Calculated properties

When radium uranium oxide (Ra2U2O7) (Cmcm) is calculated with r²SCAN+U, the free path beyond which half of the heat is carried at 600 K by the Boltzmann equation in r2SCAN+U is 13.6 nm and the share of the heat-carrying phonons' scattering that is by four-phonon collisions at 600 K by the Boltzmann equation in r2SCAN+U is 11.0 %.